Calculated properties

crystal  system  theory  remark  result
Si(100)-(2×1):NH2,H (one pair per dimer, NH2 confined to one side of the dimer row)  reaction Si-H* + HfCl4 → Si-HfCl3* + HCl, 1.18 nm² slab cell, gas phase at 10 Pa  transition-state theory on r2SCAN+rVV10  this method missed its lab check on sticking probabilities; with estimated vibrations  log10 of the site-normalized net reaction rate in s⁻¹ at 150 °C, with competing channels neglected -12.7; log10 of the site-normalized net reaction rate in s⁻¹ at 250 °C, with competing channels neglected -7.3; log10 of the site-normalized net reaction rate in s⁻¹ at 350 °C, with competing channels neglected -4.5; log10 of the site-normalized net reaction rate in s⁻¹ at 450 °C, with competing channels neglected -3.7
bare cubic TaN(100), distorted  reaction [C4H12NSi]* + Ta(NMe2)5 → NMe2* + [C4H12NSi]Ta(NMe2)4* (Ta(NMe2)5 = pentakis(dimethylamido)tantalum) at a full inhibitor layer of bis(dimethylamino)dimethylsilane (bound by SiMe2(NMe2)2 → SiC4H12N* + C2H6N*; 1.3 per nm²), 1.54 nm² cell, gas at 10 Pa  transition-state theory on r2SCAN+rVV10  not checked against measurements; from a constrained structure, not a true saddle; its electronic state is in doubt; the final products' energy is unknown; the ideal slab's distortion is peculiar to this cell; with estimated vibrations  log10 of the site-normalized net reaction rate in s⁻¹ at 150 °C, with competing channels neglected -61.5; log10 of the site-normalized net reaction rate in s⁻¹ at 250 °C, with competing channels neglected -50.8; log10 of the site-normalized net reaction rate in s⁻¹ at 350 °C, with competing channels neglected -43.6
amorphous SiO2 with 4.1 OH per nm²  reaction O-H* + AlHMe2 → O-AlHMe* + CH4 (AlHMe2 = hydridodimethylaluminium), 1.45 nm² cell, gas at 10 Pa  transition-state theory on ωB97M-V//r2SCAN+rVV10  r2SCAN+rVV10 missed its lab check on sticking probabilities; one patch of a glass that a learned potential made; the slab has a lower form  log10 of the site-normalized net reaction rate in s⁻¹ at 150 °C, with competing channels neglected 4.5; log10 of the site-normalized net reaction rate in s⁻¹ at 250 °C, with competing channels neglected 4.5; log10 of the site-normalized net reaction rate in s⁻¹ at 350 °C, with competing channels neglected 4.3; log10 of the site-normalized net reaction rate in s⁻¹ at 450 °C, with competing channels neglected 3.8
pristine NiAl(110)  reaction MoCl5 → MoCl4* + Cl* at a full inhibitor layer of butanethiol (bound by BuSH → C4H9S* + ½ H2; 6.5 per nm²), less one molecule per cell,, 0.92 nm² slab cell, gas phase at 10 Pa  transition-state theory on optB88-vdW//r2SCAN+rVV10  not checked against measurements; each molecule is taken to wait as the bound ion; from a constrained structure, not a true saddle; the adsorbed precursor is ionized, so this holds only at about one per cell; the inhibitors move aside, over an unknown barrier; the product can fall back, so it assumes a further step that takes 1 s; the reference layer relaxed to a lower form; the top may be a constrained point on the way into the layer; with estimated vibrations  log10 of the site-normalized net reaction rate in s⁻¹ at 250 °C, with competing channels neglected -10.2; log10 of the site-normalized net reaction rate in s⁻¹ at 400 °C, with competing channels neglected -9.3; log10 of the site-normalized net reaction rate in s⁻¹ at 550 °C, with competing channels neglected -10.2
β-Si3N4(0001) surface terminated with 6.0 Si-H and 6.0 NH groups per nm²  reaction Si-H* + Ru(tmm)(CO)3 → Si-Ru(CO)3(tmm·H)* (Ru(tmm)(CO)3 = tricarbonyl(trimethylenemethane)ruthenium), 1.50 nm² slab cell, gas phase at 10 Pa  transition-state theory on r2SCAN+rVV10  this method missed its lab check on sticking probabilities; from a constrained structure, not a true saddle; the product can fall back, so it assumes a further step that takes 1 s; with estimated vibrations  log10 of the site-normalized net reaction rate in s⁻¹ at 150 °C, with competing channels neglected -20.1; log10 of the site-normalized net reaction rate in s⁻¹ at 250 °C, with competing channels neglected -18.0; log10 of the site-normalized net reaction rate in s⁻¹ at 350 °C, with competing channels neglected -17.4; log10 of the site-normalized net reaction rate in s⁻¹ at 450 °C, with competing channels neglected -17.0
disordered RuO2 layer on Ru(0001), with 3.8 OH per nm² (a model of ruthenium's native oxide)  reaction O-H* + HfCl4 → O-HfCl3* + HCl at a full inhibitor layer of butanethiol (bound by BuSH + OH* → C4H9S* + H2O; 3.8 per nm²), less one molecule per cell,, 1.57 nm² cell, gas at 10 Pa  transition-state theory on optB88-vdW//r2SCAN+rVV10  not checked against measurements; its electronic state is in doubt; one patch of a glass that a learned potential made; the reference layer relaxed to a lower form; with estimated vibrations  log10 of the site-normalized net reaction rate in s⁻¹ at 150 °C, with competing channels neglected 1.5; log10 of the site-normalized net reaction rate in s⁻¹ at 250 °C, with competing channels neglected 3.2; log10 of the site-normalized net reaction rate in s⁻¹ at 350 °C, with competing channels neglected 2.7
amorphous HfO2 with 6.7 OH per 100 Å² of surface  reaction O-H* + Hf(MeCp)2Me2 → O-Hf(MeCp)Me2* + MeCpH (Hf(MeCp)2Me2 = dimethylbis(methylcyclopentadienyl)hafnium) at a full inhibitor layer of acetylacetone (enol) (bound by Hacac + OH* → C5H7O2* + H2O; 3.3 per nm²), 1.19 nm² slab cell, gas phase at 10 Pa  transition-state theory on optB88-vdW//r2SCAN+rVV10  not checked against measurements; from a constrained structure, not a true saddle; one patch of a glass that a learned potential made; the final products' energy is unknown; with estimated vibrations  log10 of the site-normalized net reaction rate in s⁻¹ at 150 °C, with competing channels neglected -48.9; log10 of the site-normalized net reaction rate in s⁻¹ at 250 °C, with competing channels neglected -40.1; log10 of the site-normalized net reaction rate in s⁻¹ at 350 °C, with competing channels neglected -34.1
O-terminated TiN(111) with 1 ML O on the sites of the next N layer and H on 1/3 of the O atoms  reaction Ru(PhEt)(Et-chd) → Ru(PhEt)* + Et-chd (with further changes of bonds; Ru(PhEt)(Et-chd) = (1-ethyl-1,4-cyclohexadiene)(ethylbenzene)ruthenium), 0.93 nm² slab cell, gas phase at 10 Pa  transition-state theory on r2SCAN+rVV10  this method missed its lab check on sticking probabilities; crowded by its periodic images; from a constrained structure, not a true saddle; other bonds change too; with estimated vibrations  log10 of the site-normalized net reaction rate in s⁻¹ at 150 °C, with competing channels neglected -5.6; log10 of the site-normalized net reaction rate in s⁻¹ at 250 °C, with competing channels neglected -4.5; log10 of the site-normalized net reaction rate in s⁻¹ at 350 °C, with competing channels neglected -4.4; log10 of the site-normalized net reaction rate in s⁻¹ at 450 °C, with competing channels neglected -4.3
Cu(111) (clean surface)  reaction Al(iBu)3 → AlC8H18* + C4H8* + H* (in which further bonds part too; Al(iBu)3 = triisobutylaluminium), 1.48 nm² slab cell, gas phase at 10 Pa  transition-state theory on rev-vdW-DF2//r2SCAN+rVV10  this method missed its lab check on sticking probabilities; a by-product's leaving isn't counted; a lower path may exist; assumes that the H is carried off; other bonds change too  log10 of the site-normalized net reaction rate in s⁻¹ at 150 °C, with competing channels neglected 3.1; log10 of the site-normalized net reaction rate in s⁻¹ at 250 °C, with competing channels neglected 3.7; log10 of the site-normalized net reaction rate in s⁻¹ at 350 °C, with competing channels neglected 2.9; log10 of the site-normalized net reaction rate in s⁻¹ at 450 °C, with competing channels neglected 2.2
W(110) (clean surface)  reaction [C2H5O]* + Ru(tmm)(CO)3 → [C2H5O]Ru(tmm)(CO)2* + CO (Ru(tmm)(CO)3 = tricarbonyl(trimethylenemethane)ruthenium) at a full inhibitor layer of ethanol (bound by EtOH → C2H5O* + ½ H2; 6.7 per nm²), 1.48 nm² slab cell, gas phase at 10 Pa  transition-state theory on optB88-vdW//r2SCAN+rVV10  not checked against measurements; from a constrained structure, not a true saddle; the final products' energy is unknown; with estimated vibrations  log10 of the site-normalized net reaction rate in s⁻¹ at 150 °C, with competing channels neglected -59.6; log10 of the site-normalized net reaction rate in s⁻¹ at 250 °C, with competing channels neglected -48.9; log10 of the site-normalized net reaction rate in s⁻¹ at 350 °C, with competing channels neglected -41.6
bare Ru(0001)  reaction HfCl4 → HfCl3* + Cl* at a full inhibitor layer of CF3C2H4SH (bound by CF3C2H4SH → C3H4SF3* + ½ H2; 5.7 per nm²), 1.57 nm² cell, gas at 10 Pa  transition-state theory on optB88-vdW//r2SCAN+rVV10  not checked against measurements; an inhibitor lifts off the surface, over an unknown barrier; from a constrained structure, not a true saddle; includes a rearrangement of the surface; the final products' energy is unknown; the inhibitors move aside, over an unknown barrier; the top may be a constrained point on the way into the layer; with estimated vibrations  log10 of the site-normalized net reaction rate in s⁻¹ at 150 °C, with competing channels neglected -34.3; log10 of the site-normalized net reaction rate in s⁻¹ at 250 °C, with competing channels neglected -27.8; log10 of the site-normalized net reaction rate in s⁻¹ at 350 °C, with competing channels neglected -23.4
hydroxylated rutile SnO2(110), with 4.7 terminal OH and 4.7 bridging OH per nm²  reaction Mo(CO)6 → Mo(CO)5* + CO, 1.29 nm² cell, gas at 10 Pa  transition-state theory on r2SCAN+rVV10  this method missed its lab check on sticking probabilities; sensitive to the slab's thickness  log10 of the site-normalized net reaction rate in s⁻¹ at 150 °C, with competing channels neglected -9.9; log10 of the site-normalized net reaction rate in s⁻¹ at 250 °C, with competing channels neglected -8.0; log10 of the site-normalized net reaction rate in s⁻¹ at 350 °C, with competing channels neglected -6.6; log10 of the site-normalized net reaction rate in s⁻¹ at 450 °C, with competing channels neglected -5.6